First-principles data

| crystal | space group | system | functional | remark | surface energy per unit area [J/m^2] | experimental value |
|---|---|---|---|---|---|---|
| Co2NiAl | I4/mmm | (100) surface, 5.3 Å film | PET-OMat-S (machine-learned potential) | - | 2.27 | - |
| chalcopyrite copper indium sulfide | - | (110) facet, 7.8 Å thick | LDA | doubtful: it includes the strain energy of another functional's geometry | 0.61 | - |
| CaMg2Sb2 | P-3m1 | (0001) facet, 15.2 Å thick | PET-MAD-S 1.6 (machine-learned potential) | - | 0.60 | - |
| alpha-quartz germanium dioxide | - | (0001) facet, 9.5 Å thick | GGA-PBEsol | - | 0.63 | - |
| β-silicon nitride | - | (0001) facet, 7.3 Å thick | GGA-PBE | doubtful: it includes the strain energy of another functional's geometry | 2.69 | Si3N4 (phase not stated): mean surface energy 1.8 J/m² (powder, clean, not oxidised) |
| cubic palladium diselenide | - | (111) facet, 10.9 Å thick | GGA-PBE | - | 0.59 | - |
| PdNiGeSi | Pmn21 | (010) facet, 11.5 Å thick | MACE-MPA-0 (machine-learned potential) | - | 1.23 | - |
| CoNiSi4 | P4/nmm | (100) surface, 7.5 Å film | LDA | - | 1.88 | - |
| Pt (platinum) | - | (110) facet, 20.8 Å thick | EAM (force field) | - | 1.75 | Pt (Fm-3m): mean surface energy 2.28 J/m² (solid at melting point) |
| Ga3AsSb2 | P3m1 | (11-20) surface, 4.2 Å film | CHGNet 0.3.0 (machine-learned potential) | - | 0.26 | - |
| Co3PdGe4 | C2/m | (100) facet, 17.3 Å thick | GGA-PBE | - | 1.73 | - |
| HfSiC2 | P3m1 | (11-20) surface, 6.7 Å film | r²SCAN | - | 1.59 | - |
| Ga3As2Sb | Imm2 | (010) facet, 18.8 Å thick | GGA-PBE | - | 0.57 | - |
| wurtzite boron phosphide | - | (11-20) facet, 4.8 Å thick | PET-OMat-S (machine-learned potential) | - | 1.70 | - |
| wurtzite CdO | P63mc | (10-10) surface, 9.4 Å film | r²SCAN | - | 0.90 | CdO (Fm-3m): mean surface energy 0.5 J/m² (rough surface enthalpy from heat of dissolution of powder, heat of solution calorimetry) |
| MoPt2-type VPt2 | - | (001) facet, 8.4 Å thick | PET-MAD-S 1.6 (machine-learned potential) | - | 2.16 | - |
| ordered Sb2Se1.5Te1.5 | C2/m | (010) facet, 8.3 Å thick | GGA-PBE | - | 0.19 | - |
| Zr2NbCN2 | Imm2 | (010) facet, 4.5 Å thick | SevenNet-l3i5 (machine-learned potential) | - | 1.40 | - |
| Al4BSb5 | Imm2 | (100) facet, 4.2 Å thick | GGA-PBE | doubtful: it includes the strain energy of another functional's geometry | 0.44 | - |
| TiRuSi | Pnma | (001) surface, 3.6 Å film | r²SCAN | doubtful: it includes the strain energy of another functional's geometry | 2.45 | - |
| CdGeN2 (cadmium germanium nitride) | P3m1 | (11-20) facet, 8.2 Å thick | WC | doubtful: it includes the strain energy of another functional's geometry | 0.77 | - |
| CuPt-ordered Ga2PAs | R3m | (11-20) surface, 5.9 Å film | r²SCAN | doubtful: it includes the strain energy of another functional's geometry | 0.85 | - |
| hexagonal palladium silicide | - | (10-10) facet, 5.6 Å thick | SevenNet-0 (machine-learned potential) | - | 1.18 | - |
| GeSiO4 | I41md | (110) surface, 4.3 Å film | LDA | doubtful: it includes the strain energy of another functional's geometry | 1.41 | - |
| HfTiO4 | Pc | (010) surface, 15.0 Å film | CHGNet 0.3.0 (machine-learned potential) | - | 1.08 | - |
| LaTe2 | Pma2 | (100) surface, 20.3 Å film | vdW-DF | doubtful: it includes the strain energy of another functional's geometry | 0.58 | - |
| monoclinic indium germanate | - | (110) facet, 15.7 Å thick | GGA-PBEsol | - | 0.94 | - |
| RhPt | P4/mmm | (110) facet, 7.7 Å thick | LDA | doubtful: it includes the strain energy of another functional's geometry | 2.69 | - |
| stishovite (silica) | - | (110) facet, 12.0 Å thick | GGA-PBE | - | 1.04 | SiO2 (amorphous): mean surface energy 0.26 J/m² (siloxane (Si-O-Si) surface) |
| wurtzite cadmium sulfide | - | (11-20) facet, 8.2 Å thick | GGA-PBEsol | - | 0.39 | - |
| orthorhombic barium hydride | - | (010) facet, 4.1 Å thick | GGA-PBE | doubtful: it includes the strain energy of another functional's geometry | 0.39 | - |
| MgAl2Si2 | P-3m1 | (11-20) surface, 8.1 Å film | GGA-PBEsol | - | 1.00 | - |